DFT results

The (100) surface plane of columbite cobalt(II) niobate (a half-occupied layer of Co termination above O, from the bulk band edges) was studied in DFT-HSE06, where its electron affinity (EA) equals 2.2 eV.
InSb₃S₆ [Cmc2₁] was studied in DFT-HSE06, where its computed monolayer band gap equals 2.30 eV.
Chromium on the tin site (Cr_Sn) in rutile tin(IV) oxide was studied in r2SCAN with HSE06 band edges, where its E(+2/+1) - E_VBM equals 0.16 eV, its E_CBM - E(+2/+1) equals 2.68 eV, its E(+1/0) - E_VBM equals 1.16 eV, its E_CBM - E(+1/0) equals 1.68 eV, its E(0/−1) - E_VBM equals 2.21 eV and its E_CBM - E(0/−1) equals 0.63 eV.
A pair made of phosphorus on the silicon site and a silicon-on-nitrogen antisite defect (P_Si–Si_N) in beta-trisilicon tetranitride was studied in DFT-HSE06 (remark: some electrons of P_Si–Si_N(-4) may be the host's own; P_Si–Si_N(-4) may not be converged; P_Si–Si_N can rearrange into a lower defect; the host may rearrange around P_Si–Si_N(-4); some electrons of P_Si(-3) may be the host's own), where its complex binding energy for (P_Si–Si_N)⁻⁴ from P_Si⁻³ + Si_N⁻¹ (energy cost of separating the pair) equals 2.69 eV.
Nitrogen on the oxygen site (N_O) in Sc₆WO₁₂ [R3̄] (18f (0.02, 0.18, 0.88), growth conditions giving the lowest defect formation energy) was studied in r2SCAN with HSE06 band edges (remark: further charges may be stable), where its formation energy with the Fermi level at midgap equals 1.96 eV.
Ag₂IrCl₆ [R3̄] was studied in r2SCAN+rVV10, where its net moment μ_net of the free-standing layer equals 1 μB per formula unit, its layer thickness between outermost atomic planes equals 2.69 Å, its layer strain upon isolation from the bulk equals -0.2 %, its center-to-center distance between adjacent layers in the bulk equals 5.34 Å and its d_min (interlayer, atom to atom) equals 3.49 Å.
Within r2SCAN+rVV10, Ba2Sc2P2O [I4/mmm] is found to have a heat of formation of -1.9 eV/atom.
The (100) surface of kyanite-type Al2GeO5 [P-1] (ending in O (out of AlO2) over AlO (out of AlO2) and O) was studied in DFT-r2SCAN, where its energy of occupied surface states above the valence band maximum equals 0.59 eV and its tensile surface stress τ averaged over in-plane directions equals -0.6 N/m.
Within r2SCAN+rVV10, the (010) surface plane of Rb₂PuCl₅ [Pnma] (Rb termination above Cl) is found to have a computed E_g,surf of 0.60 eV.
Tungsten on the boron site (W_B) in h-boron nitride [P6₃/mmc] was studied in DD-RSH-CAM, where its E(+3/+2) - E_VBM equals 0.01 eV, its E_CBM - E(+3/+2) equals 6.73 eV, its E(+2/+1) - E_VBM equals 1.33 eV, its E_CBM - E(+2/+1) equals 5.41 eV, its E(+1/0) - E_VBM equals 3.83 eV and its E_CBM - E(+1/0) equals 2.91 eV.
The (001) surface plane of Ba₅Cd₂Sb₄O₂ [C2/m] (Cd termination above Sb, from the bulk band edges) was studied in DFT-HSE06, where its IP equals 4.0 eV.
Fluorine on the sulfur site (F_S) in PdGeSeS₂ [C2/m] (4i Wyckoff site with reduced coordinates (0.13, 0, 0.96)) was studied in DFT-HSE06, where its E(+1/0) - E_VBM equals 1.25 eV, its E_CBM - E(+1/0) equals 0.79 eV, its E(0/−1) - E_VBM equals 1.38 eV and its E_CBM - E(0/−1) equals 0.66 eV.
A boron vacancy (V_B) in MgB₂C₂ [Cmce] (8f (0, 0.09, 0.22), growth conditions giving the lowest defect formation energy) was studied in r2SCAN with HSE06 band edges (remark: further charges may be stable), where its formation energy with the Fermi level at midgap equals 4.34 eV.
Within r2SCAN+rVV10, the (401̄) surface plane of 1T''-niobium(IV) telluride (Te termination above Te, Te, Nb and Nb) is found to have a change in distance of the outermost Te atoms from the slab midplane on relaxation of -0.37 Å.
The (001) surface plane of Tb₂Rh₃Sn₅ [Cmc2₁] (Sn termination above Rh (out of RhSn) and Rh) was studied in DFT-r2SCAN, where its workfunction equals 4.4 eV.
Si on In's site next to interstitial F in bixbyite In2O3 [Ia-3] was studied in DFT-HSE06 (remark: Si_In–F_i(0) is lower with its parts further apart; Si_In–F_i can rearrange into a lower defect; shallow levels aren't counted), where its min. stable charge state equals 0 e.
Within r2SCAN+rVV10, the (001) surface plane of NbSbF₁₀ [P1̄] (F termination above F) is found to have a computed E_g,surf of 5.46 eV.
Within DFT-r2SCAN, the (110) surface plane of Pd₂AuBi [Fm3̄m] (Pd₂AuBi termination above Pd₂AuBi) is found to have a change in distance of the outermost Pd atoms from the slab midplane on relaxation of -0.20 Å, a change in distance of the outermost Au atoms from the slab midplane on relaxation of -0.03 Å and a change in distance of the outermost Bi atoms from the slab midplane on relaxation of 0.18 Å.
The (100) surface plane of Na₂CuAs [Cmcm] (Na termination above CuAs) was studied in DFT-r2SCAN, where its surface energy equals 0.4 J m⁻².
The (001) surface of Ag2Ni2AsO6 [C2/m] (ending in half a plane of Ag over 3 O) was studied in DFT-r2SCAN, where its change in distance of the outermost Ag atoms from the slab midplane on relaxation equals -0.46 Å.
Within r2SCAN+rVV10, the (101) surface plane of Ge₅AsTe₄ [I4/mmm] (a half-occupied layer of Ge termination above Te, Ge, Te, Ge and Te) is found to have a workfunction of 4.6 eV.
Within DFT-r2SCAN, a neutral O vacancy in Lu3Al5O12 [Ia-3d] (O-rich) is found to have a formation enthalpy of 6.9 eV.
Within r2SCAN+rVV10 with HSE06 band edges, fluorine on the sulfur site (F_S) in La₄Bi₂S₉ [Pnma] (Wyckoff position 4c at (0.5, 0.25, 0.61)) is found to have a zero-phonon transition energy for hole capture by the q = -1 defect of 1.10 eV, a Franck-Condon shift d_FC for capture of a hole by a center of charge -1 of 0.51 eV, a ⟨ħω⟩ (h⁺ capture, initial q = -1) of 21 meV, a lower bound on the electron–phonon coupling strength (Huang–Rhys S) for hole capture at defect charge -1 of 24.6, a classical NMP hole-capture barrier (initial charge state -1) of 0.17 eV and a free-to-bound emission peak (radiative hole capture, initial q = -1) of 0.59 eV.
The (10-1) surface of NH4V(NH3)O(PO4) [P21] (ending in HO over N) was studied in r2SCAN+U+rVV10, where its change in distance of the outermost O atoms from the slab midplane on relaxation equals -0.01 Å and its change in distance of the outermost H atoms from the slab midplane on relaxation equals -0.30 Å.
Within r2SCAN with HSE06 band edges, Sb on Mg's site in wurtzite-derived Mg2SbN3 [Cmc21] (remark: further charges may be stable) is found to have an unpaired-spin count for q = +3 of 0.00, an unpaired-spin count for q = +2 of 1 and an unpaired-spin count for q = +1 of 0.00.
Fluorine on the sulfur site (F_S) in Tl₃SbS₃ [R3m] was studied in DFT-HSE06, where its E(+1/−1) - E_VBM equals 1.62 eV and its E_CBM - E(+1/−1) equals 0.32 eV.
A selenium-on-sulfur antisite defect (Se_S) in Ca₃SeS₂ [P3̄m1] (growth conditions giving the lowest defect formation energy) was studied in r2SCAN with HSE06 band edges, where its E_form at the VBM (q = 0) equals 0.08 eV.
Within DFT-r2SCAN, the (001) surface plane of SrRu₂Ge₂ [I4/mmm] (a half-occupied layer of Sr termination above Ge) is found to have a workfunction of 1.9 eV.
Copper on the carbon site (Cu_C) in 3C-carborundum [F4̄3m] was studied in r2SCAN with HSE06 band edges (remark: further charges may be stable), where its unpaired-spin count for q = +3 equals 0.00 and its unpaired-spin count for q = +2 equals 1.
Al migration by the interstitial mechanism in BAs (zinc-blende, charge +1) was studied in RPA+ on r2SCAN's orbitals (remark: In r2SCAN a form with the displaced host atom further from the guest, or the host further rearranged, lies up to 0.7 eV below the lowest compact form; this method missed its lab check), where its migration energy for three-dimensional diffusion equals 0.93 eV.
Within r2SCAN with HSE06 band edges, Al on N's site in AlN [Fm-3m] (remark: further charges may be stable) is found to have an E(−1/−2) - E_VBM of 4.10 eV and an E_CBM - E(−1/−2) of 1.96 eV.
An oxygen self-interstitial (Oᵢ) in calcium metagermanate perovskite [Pnma] was studied in r2SCAN with HSE06 band edges (remark: further charges may be stable), where its E(+1/0) - E_VBM equals 1.00 eV, its E_CBM - E(+1/0) equals 2.88 eV, its E(0/−2) - E_VBM equals 3.75 eV and its E_CBM - E(0/−2) equals 0.14 eV.